Computed values

Within r2SCAN+rVV10, RhC4N3 (space group Fmmm) is found to have an E_exfol of 17.8 meV Å⁻².
CdI2-type magnesium iodide was studied in r2SCAN+rVV10, where its E_exfol equals 11.7 meV Å⁻².